Computed values

crystal & symmetry & system & theory & result \\
\hline
Ba2Pt & Pnnm & - & PBE & ΔHf -0.66 eV/atom \\
RbFe2As2 & I4/mmm & - & r2SCAN & mean atomic volume 22.9 Å³ per atom \\
Sr4Mn2O7 & C2/m & - & r2SCAN+U & maximum local moment m_max 3.12 μB; magnetisation μ0M 0.00 T; E(lowest non-FM order) − E(FM) -135 meV per magnetic atom \\
antiperovskite Mn3RhN & - & - & r2SCAN & ρ 7.73 g/cm³; cohesive energy per atom 4.50 eV/atom; electronic DOS g(EF) 0.393 per eV per atom \\
barium titanium selenide & P63/mmc & - & r2SCAN & net magnetic moment μ 0.00 μ_B/atom \\
potassium chlorate(VII) & P6222 & - & r2SCAN & electronic part of the relative permittivity at the r²SCAN level 1.86 \\
olivine-type lithium lutetium silicate & - & - & an optimally tuned hybrid (PBE-based, with a spin-orbit correction) & computed direct–fundamental bandgap difference (optimally tuned hybrid functional) 0.00 eV \\
Ni2Se3S & R-3 & no spin & r2SCAN+rVV10 & mean atomic volume 16.5 Å³ per atom \\
LuYO2I2 & Pmma & - & r2SCAN+rVV10 & ρ 6.59 g/cm³; E_hull (compound itself excluded from the hull) 1 meV/atom; cohesive energy per atom 5.92 eV/atom \\
lithium tetrahydridogallate & Cmcm & - & r2SCAN & ρ 1.98 g/cm³; E_hull (compound itself excluded from the hull) 15 meV/atom; cohesive energy per atom 2.44 eV/atom \\
Mg4TeSe3 & I-42m & - & HSE06 & computed energy gap 3.31 eV \\
TaWB & Cmcm & - & r2SCAN & ΔHf -0.59 eV/atom \\
barium azide & I422 & - & DD-RSH-CAM with spin-orbit coupling & computed energy gap 7.16 eV \\
Lu2Co2Sn & P4/mbm & - & r2SCAN & ΔHf -0.34 eV/atom \\
RaBaFe4O8 & P312 & transition: Néel & r2SCAN+U fit to orders, mean field & mean-field Néel temperature T_N from energy mapping 1388 K \\
CsFeTiO4 & Pmma & - & r2SCAN & net magnetic moment μ 0.00 μ_B/atom \\